r2SCAN on HSE06 geometries gives the H–vacancy complex (H_i–V_B) in BN (boron nitride) (F-43m) (charge 0, spin 1, about C3v symmetry, nucleus: B with 4 N at 1.56 Å, 2.89 Å from the atom with the most spin, mean of 3 alike) (remark: in a test radical the isotropic part was over 25% off the all-electron value) an a_iso(¹¹B) of -1.56 MHz and a ¹¹B anisotropic hyperfine constant b (A∥ = a + 2b) of 0.36 MHz.